Calculated properties

At the hybrid DFT (HSE06) level, rhombohedral In₆GaP₂Sb₅ [R3m] (remark: doubtful: it includes the strain energy of another functional's geometry) shows a heat of formation of -0.18 eV/atom.
According to DFT (PBEsol), orthorhombic ScAgSnS₄ [Imma] has a heat of formation of -0.93 eV/atom.